Compound  Space group  Functional  Magnetic moment [μ_B/atom]
Be₃Ti₂N₄  #194  r2SCAN  0.00